Within rev-vdW-DF2, a bilayer of H-WSeTe (Se-W-Te from the bottom) midway between AbA BcB and AbA CaC stacking (sites labeled bottom to top, uppercase for anions and lowercase for cations) (remark: not checked against measurements; sensitive to the choice of valence shells) is found to have a relative energy with respect to AbA BcB stacking of 22.77 meV per unit cell and an interlayer spacing d (between the facing atomic planes) of 3.440 Å.